DFT results

Calculations on a free-standing (111) slab of nonpolar orthorhombic (Pbcn) HfO2 with 5 cation layers (indexed on a 4.9 × 5.7 × 5.2 Å cell, at -1.5% biaxial strain, bare) with r²SCAN+rVV10 (remark: not checked against measurements; it may have no barrier to the lower form; only metastable) yield a cation sublattice layer spacing L1–L2 (L1 at the face with the higher vacuum level E_vac) of 3.197 Å, a cation sublattice layer spacing L2–L3 (L1 at the face with the higher vacuum level E_vac) of 3.025 Å, a cation sublattice layer spacing L3–L4 (L1 at the face with the higher vacuum level E_vac) of 2.944 Å and a cation sublattice layer spacing L4–L5 (L1 at the face with the higher vacuum level E_vac) of 2.849 Å.